Simulation summary

| Formula | Symmetry | Case | measured | Theory | Remark | Result |
|---|---|---|---|---|---|---|
| C40 VSi$_{2}$ | - | (0001)-oriented surface, 6.3 Å film | - | PBEsol | - | average DOS within approximately ±0.2 eV of the Fermi level 0.794 states/eV per atom; spin polarisation near the Fermi level -6.21 %; largest atomic spin magnetic moment 0.902 μ_B |
| MgCu2O3 | Pmmn | (100) surface, 8.1 Å film | - | PBE | - | largest atomic spin magnetic moment 0.064 μ_B |
| WMoS$_{2}$Te$_{2}$ | Cm | sheet, 2 layers | - | HSE06@PBE | - | calculated band gap 1.39 eV |
| Al | - | (111)-oriented surface, 7.0 Å film | Al (Fm-3m): mean surface energy 1.08 J/m² (solid at melting point) | MEAM (force field) | - | surface energy 0.63 J m⁻² |
| TiSi2 | C2/c | Al substituting for Si (12-fold site), 1 in 20 | - | PBE | doubtful: it includes the strain energy of another functional's geometry | energy of substitution 0.10 eV |
| MgZnO$_{2}$ | - | (11-20) film, about 8 Å thick ({110} on the underlying cubic axes), with Ge for the outermost Mg | - | PBEsol | - | electron affinity (EA) 3.56 eV |
| Sc$_{3}$InAlN$_{5}$ | Imm2 | - | - | r2SCAN | - | E$_{form}$ -1.51 eV/atom |
| Pb$_{2}$CdAs$_{2}$ | Cmc2$_{1}$ | (100)-oriented surface, 6.7 Å film | - | PBE | - | average nearest-neighbor distance ⟨d$_{NN}$⟩ 2.758 Å; z$_{max}$ − z$_{min}$ of the slab's atomic positions 5.772 Å; shortest interatomic distance d$_{min}$ 2.537 Å |
| Nb$_{3}$Mo$_{3}$C$_{5}$N | P31m | - | - | r2SCAN | - | average DOS within approximately ±0.4 eV of the Fermi level 0.459 states/eV per atom |
| SnGeO$_{4}$ | P2$_{1}$/c | (001)-oriented surface, 10.2 Å film | - | HSE06@PBE | - | E$_{vac}$ − E$_{VBM}$ 8.66 eV |
| NbW$_{2}$CN$_{2}$ | C2 | (100)-oriented surface, 6.1 Å film | - | PBEsol | - | average nearest-neighbor distance ⟨d$_{NN}$⟩ 2.072 Å; z$_{max}$ − z$_{min}$ of the slab's atomic positions 4.894 Å; shortest interatomic distance d$_{min}$ 2.024 Å |
| Sc$_{2}$AlN$_{3}$ | - | (10-10) film, about 8 Å thick ({211} on the underlying cubic axes), with Lu for the outermost Sc | - | HSE06 | - | electron affinity (EA) 2.69 eV |